Calculated properties

optB88-vdW run on Bi2 Pd4 Sr1 (space group P42/mnm, tetragonal) (remark: doubtful: it includes the strain energy of another functional's geometry) finished: formation enthalpy = -0.31 eV per atom
LDA run on Ni3 Pt1 (space group P63/mmc, hexagonal) (remark: doubtful: it includes the strain energy of another functional's geometry) finished: formation enthalpy = -0.01 eV per atom
PET-OMat-S (machine-learned potential) run on Co2 Cu5 Ni6 Pt1 (space group Cm, monoclinic) finished: formation enthalpy = 0.05 eV per atom
GGA-PBEsol run on InAl2As3 (space group Pmn21) finished: formation enthalpy = -0.35 eV per atom
r2SCAN+D3(BJ) run on ordered InGaTe1.5S1.5 (space group Cm, monoclinic) finished: formation enthalpy = -0.55 eV per atom
PET-OMat-S (machine-learned potential) run on Co1 Cu2 Ru1 (space group P4/mmm, tetragonal) finished: formation enthalpy = 0.29 eV per atom
r²SCAN run on Cs2 In3 (space group I4/mmm, tetragonal) (remark: doubtful: it includes the strain energy of another functional's geometry) finished: formation enthalpy = -0.31 eV per atom
r²SCAN run on Rh5 V4 (space group I4/mmm, tetragonal) finished: formation enthalpy = -0.35 eV per atom
r²SCAN run on Ga3 In1 V1 (space group R-3m, rhombohedral) finished: formation enthalpy = -0.07 eV per atom
HSE06 run on Pt5 Ru3 (space group P4/mmm, tetragonal) (remark: doubtful: it includes the strain energy of another functional's geometry) finished: formation enthalpy = 0.04 eV per atom
r²SCAN run on As2 Cs4 Zn1 (space group R-3m, rhombohedral) finished: formation enthalpy = -0.60 eV per atom
r2SCAN+D3(BJ) run on orthorhombic caesium lead chloride (space group Pnma, orthorhombic) (remark: doubtful: it includes the strain energy of another functional's geometry) finished: formation enthalpy = -1.82 eV per atom
PET-OMAD-S (machine-learned potential) run on Br2 Ca3 Cl1 P1 (space group P4/mmm, tetragonal) finished: formation enthalpy = -1.94 eV per atom
PET-OMat-S (machine-learned potential) run on Rb2TiSb2 (space group Ibam) finished: formation enthalpy = -0.44 eV per atom
r²SCAN run on As1 Ba1 Sc1 (space group P4/nmm, tetragonal) finished: formation enthalpy = -1.11 eV per atom
r²SCAN run on Os1 Ru1 Zr8 (space group P-1, triclinic) finished: formation enthalpy = -0.27 eV per atom
r²SCAN run on Nb2 S8 Sn1 Ti1 (space group Cm, monoclinic) (remark: doubtful: it includes the strain energy of another functional's geometry) finished: formation enthalpy = -1.08 eV per atom
PET-OMAD-S (machine-learned potential) run on Ag1 Cu4 (space group I4/mmm, tetragonal) finished: formation enthalpy = 0.06 eV per atom
r²SCAN run on C8 Hf3 Ta3 W2 (space group P2/m, monoclinic) finished: formation enthalpy = -0.68 eV per atom
SevenNet-0 (machine-learned potential) run on Cu2 Lu1 O2 S1 Sc1 Se1 (space group Imm2, orthorhombic) finished: formation enthalpy = -1.94 eV per atom
MACE-MPA-0 (machine-learned potential) run on Au5 Bi4 Cu1 (space group I4, tetragonal) finished: formation enthalpy = -0.03 eV per atom
PET-MAD-S 1.6 (machine-learned potential) run on Mg3RhZn8 (space group R3m) finished: formation enthalpy = -0.24 eV per atom
HSE06 run on Cr3 O8 Zn2 (space group C2/m, monoclinic) (remark: doubtful: it includes the strain energy of another functional's geometry) finished: formation enthalpy = -1.76 eV per atom
r2SCAN+D3(BJ)-ATM run on Al2 Cu1 Ti3 (space group P2/m, monoclinic) finished: formation enthalpy = -0.32 eV per atom